Calculated properties

[r2SCAN meta-GGA] LaCuZnGe2 (I-4m2): mean Bader basin volume V_Bader of La = 22.1 Å3, mean Bader basin volume V_Bader of Cu = 15.2 Å3, mean Bader basin volume V_Bader of Zn = 14.8 Å3, mean Bader basin volume V_Bader of Ge = 21.0 Å3
[r2SCAN meta-GGA] AuSi (Cmcm): mean Bader basin volume V_Bader of Au = 27.8 Å3, mean Bader basin volume V_Bader of Si = 14.8 Å3
[r²SCAN+rVV10] Rb2TiBr5Cl (I4mm): mean Bader basin volume V_Bader of Rb = 27.8 Å3, mean Bader basin volume V_Bader of Ti = 8.9 Å3, mean Bader basin volume V_Bader of Br = 35.7 Å3, mean Bader basin volume V_Bader of Cl = 31.5 Å3
[r2SCAN meta-GGA] Sr3Ir4Zn4 (I-43m): mean Bader basin volume V_Bader of Sr = 19.8 Å3, mean Bader basin volume V_Bader of Ir = 24.8 Å3, mean Bader basin volume V_Bader of Zn = 18.8 Å3
[r2SCAN meta-GGA] V7Zn (R-3m): mean Bader basin volume V_Bader of V = 13.0 Å3, mean Bader basin volume V_Bader of Zn = 15.7 Å3
[r2SCAN meta-GGA] Ti4AuC2S (P-6m2): mean Bader basin volume V_Bader of Ti = 9.0 Å3, mean Bader basin volume V_Bader of Au = 24.4 Å3, mean Bader basin volume V_Bader of C = 13.4 Å3, mean Bader basin volume V_Bader of S = 18.4 Å3
[r2SCAN meta-GGA] Na2UO2(P2O7) (Pna21): mean Bader basin volume V_Bader of Na = 8.7 Å3, mean Bader basin volume V_Bader of U = 14.5 Å3, mean Bader basin volume V_Bader of P = 2.8 Å3, mean Bader basin volume V_Bader of O = 16.6 Å3
[r2SCAN meta-GGA] CuAl2Se4 (I-42m): mean Bader basin volume V_Bader of Cu = 15.0 Å3, mean Bader basin volume V_Bader of Al = 6.3 Å3, mean Bader basin volume V_Bader of Se = 34.0 Å3